Calculated properties

At the DFT (PBEsol) level, hexagonal TlZnGd [No. 194] shows an enthalpy of formation of -0.4 eV/atom.

At the DFT (PBE) level, trigonal ordered Cd0.25Zn0.75S [No. 156] shows a cell volume per atom of 22 Å^3/atom.

According to DFT (PBE), InAlN2 [P3m1] has a theoretical band gap of 0.7 eV. In the lab, Al0.5In0.5N (alloy, wurtzite, P63mc) shows an optical gap of 2.56 eV (film, sputtered on sapphire, degenerate n-type 10^20-10^21 cm-3, Burstein-Moss shifted).

At the AM05 level, cubic perovskite BiAlO3 [No. 221] (under 2.5 GPa) shows an electron effective mass of 0.19 m_e.

At the HSE06@PBE level, monoclinic Ag3LiCl4 [No. 12] (+3% (001) biaxial strain, out-of-plane dimension fixed) shows a theoretical band gap of 2.9 eV.

According to r2SCAN meta-GGA, orthorhombic RbCsSiBrI5 [No. 44] ((001) in-plane biaxial strain of +1.6%) has a total energy per atom referenced to zero strain of 0.821 meV/atom and an average of the two in-plane principal stresses (tension taken as positive) of 0.206 GPa.

According to PET-OMat-S (machine-learned potential), orthorhombic GeBi2S2Te2 [No. 44] has an enthalpy of formation of -0.1 eV/atom.

According to PW91, tetragonal VSrO2Se [No. 123] (same cell size and shape as SrNbO2Se) has a mean density of states in a window of roughly ±0.2 eV centred on EF of 0.387 states/eV per atom.

At the PBEsol+D3(BJ) level, an ultrathin sheet of BiSb3Te6 (in-plane εxx = εyy = +0.5%) shows an electron effective mass of 0.09 m_e.

At the SevenNet-l3i5 (machine-learned potential) level, Hf4VC5 [R-3m] (remark: without LO-TO splitting) shows a maximum zone-center phonon frequency (no LO-TO splitting) of 697 1/cm.

According to GW (G0W0@PBE), tetragonal Na3Cl2F [No. 139] has a theoretical minimum direct band gap of 8.184 eV.

According to r2SCAN meta-GGA, trigonal NbLiO2 [No. 164] has a mean density of states in a window of roughly ±0.4 eV centred on EF of 0.287 states/eV per atom.

According to DFT (PBEsol), cubic Pd [No. 225] has a density ρ of 12.15 g/cm^3, an average nearest-neighbor distance of 2.740 Å, a lattice parameter along the a axis of 3.875 Å and an average distance from the Pd site to its 12 nearest neighbors of 2.740 Å. Experimentally, it has a density of 12 g/cm³ (near STP) and a = 3.88 Å.

According to PBEsol+D3(BJ), monoclinic ordered Cd0.25Mg0.5Zn0.25S0.75Se0.25 [No. 8] ((001) in-plane biaxial strain of +1.2%) has an orientationally averaged effective hole mass (harmonic average) of 0.476 m_e, a total energy per atom referenced to zero strain of 0.931 meV/atom and an average of the two in-plane principal stresses (tension taken as positive) of 0.605 GPa.

According to r2SCAN meta-GGA, monoclinic MnBr2 [No. 12] has a net spin moment of 0.0 Bohr magnetons per atom.

At the PET-OMat-S (machine-learned potential) level, an ultrathin sheet of ordered W0.75Mo0.25S1.75Te0.25 (in-plane εxx = εyy = +2.4%) shows a total energy per atom referenced to zero strain of 15.55 meV/atom and a mean in-plane stress (σxx + σyy)/2 (negative in compression) of 3.334 N/m.

At the r2SCAN+D3(BJ) level, InGaPAs [R3m] (+2.4% biaxial strain in the (0001) plane) shows a theoretical band gap of 0.4 eV.

At the MACE-MPA-0 (machine-learned potential) level, cubic TlNaCl3 [No. 225] (remark: without LO-TO splitting) shows a maximum zone-center phonon frequency (no LO-TO splitting) of 235 1/cm.

According to DFT (PBEsol), ScTi3C4 [Cmmm] (+1.5% biaxial strain in the (010) plane) has a theoretical band gap of 0.0 eV.

According to PET-OMAD-S (machine-learned potential), YScInN3 [P3m1] (-1% uniaxial strain along [0001]) has a total energy per atom referenced to zero strain of 1.183 meV/atom and a stress along the uniaxial loading direction (positive for tension) of -2.909 GPa.

At the DFT (PBEsol) level, rhombohedral ordered Cs2Sn0.5Ge0.5Br6 [No. 166] shows a lattice parameter along the a axis of 7.599 Å, a c-axis length of 37.12 Å, a density ρ of 4.513 g/cm^3, an average nearest-neighbor distance of 2.831 Å, a minimum first-shell coordination distance d_min of Ge of 2.496 Å and a longest Ge–X distance (X = first-shell neighbor) of 2.496 Å.

According to DFT (PBEsol), triclinic ordered AgGaSe0.5S1.5 [No. 1] ((001) in-plane biaxial strain of +2.4%) has a cell volume per atom of 22 Å^3/atom.

According to DFT (PBEsol), TaIrNi [Pnma] (on the lattice of TaIrSi) has a mean density of states in a window of roughly ±0.4 eV centred on EF of 1.003 states/eV per atom.

According to DFT (PBEsol), trigonal ordered CuGa0.5In0.5O2 [No. 164] (remark: doubtful) has an orientationally averaged effective hole mass (harmonic average) of 2.916 m_e.